SrPbSn2O6 in R3, under uniaxial strain of -0.8% in the [0001] direction; PBEsol; energy relative to the unstrained cell 0.219 meV/atom; uniaxial stress, positive in tension -0.588 GPa
half-Heusler ZrCoAs, biaxial ε∥ = -1.2%, (001) plane; LDA; energy relative to the unstrained cell 5.238 meV/atom; mean in-plane stress, positive in tension -4.467 GPa